{"compound": "orthorhombic MgZrRh", "space_group": "Pnma", "method": "r²SCAN", "ε_2 at 0.5 eV excluding the intraband (Drude) term": 61, "ε_2 at 0.75 eV excluding the intraband (Drude) term": 36, "ε_2 at 1 eV excluding the intraband (Drude) term": 28, "ε_2 at 1.25 eV excluding the intraband (Drude) term": 25, "ε_2 at 1.5 eV excluding the intraband (Drude) term": 25, "ε_2 at 2 eV excluding the intraband (Drude) term": 17}
{"compound": "Nb2RhIr", "space_group": "P4/mmm", "method": "r²SCAN", "Fermi-level density of states [per eV per atom]": 0.78}
{"compound": "CaLa2Sn9", "space_group": "P4/mmm", "method": "r²SCAN", "Bader volume averaged over Ca sites [Å³]": 14.4, "Bader volume averaged over La sites [Å³]": 23.0, "Bader volume averaged over Sn sites [Å³]": 29.7}
{"compound": "tetragonal InSn2", "space_group": "I4/mmm", "method": "r²SCAN", "EFG V_zz (In) [×10²¹ V/m²]": -1.15, "In quadrupolar asymmetry parameter η_Q": 0.00, "magnitude of C_Q(In) [MHz]": 21.4, "position of the highest-frequency peak in the indium NQR spectrum [MHz]": 3.57, "EFG V_zz (Sn) [×10²¹ V/m²]": -1.92, "Sn quadrupolar asymmetry parameter η_Q": 0.00}
{"compound": "orthorhombic TaNbMo14", "space_group": "Cmmm", "method": "r²SCAN", "free-carrier plasma energy without interband screening [eV]": 7.64, "lowest principal unscreened plasma frequency [eV]": 7.43, "lowest bulk plasmon energy [eV]": 11.12, "plasmonic quality factor −ε_1/ε_2 at 633 nm": 0.00, "solar absorptance at zero transmittance [%]": 34, "luminous transmittance of a 10 nm thick film [%]": 14}
{"compound": "orthorhombic LiEuTiO4", "space_group": "Pbcm", "method": "r²SCAN", "EFG V_zz (Li) [×10²¹ V/m²]": 0.183, "Li quadrupolar asymmetry parameter η_Q": 0.14, "magnitude of C_Q(Li) [MHz]": 0.177, "position of the highest-frequency peak in the lithium NQR spectrum [MHz]": 0.089, "EFG V_zz (Ti) [×10²¹ V/m²]": 1.86, "Ti quadrupolar asymmetry parameter η_Q": 0.64}
{"compound": "tetragonal LaCuPF", "space_group": "P4/nmm", "method": "r²SCAN", "occupation n_3p per P atom": 4.0, "band center ε_3p − E_F of occupied P states [eV]": -3.55, "occupation n_2p per F atom": 5.5, "band center ε_2p − E_F of occupied F states [eV]": -7.47}
{"compound": "monoclinic Na3FeSiO4(CO3)", "space_group": "P21/m", "method": "r2SCAN+U", "formation energy from the elements [eV atom⁻¹]": -2.21}